Formula & Symmetry & System & Method & Density of states within about 0.2 eV of the Fermi energy [states/eV per atom] & Average electron speed at the Fermi level [10⁵ m/s] \\
\hline
orthorhombic NbRu$_3$ & Pmm2 & fixed MoRu$_3$ cell & LDA & 1.103 & 3.656 \\